Calculated properties

Task: estimate the r2SCAN+rVV10 result for an inhibitor layer of benzotriazole (bound by benzotriazole + OH* → C6H4N3* + H2O) on amorphous Al2O3 with 7.2 OH per nm² (1.11 nm² cell, 0.9 molecules per nm²) (remark: one patch of a glass that a learned potential made; the slab has a lower form).
Answer: van der Waals footprint of the molecules as a fraction of the surface area 0.36, largest opening diameter 7.3 Å and mean molecular height above the surface, measured to the topmost atom 2.4 Å

Task: estimate the r2SCAN+rVV10 result for an inhibitor layer of pyrrole (bound by pyrrole + OH* → C4H4N* + H2O) on amorphous SiO2 with 4.1 OH per 100 Å² of surface (1.45 nm² supercell, coverage of 0.7 molecules/nm²) (remark: one patch of a glass that a learned potential made; the slab has a lower form; this layer may not form).
Answer: van der Waals footprint of the molecules as a fraction of the surface area 0.17, largest opening diameter 10.9 Å and mean molecular height above the surface, measured to the topmost atom 2.2 Å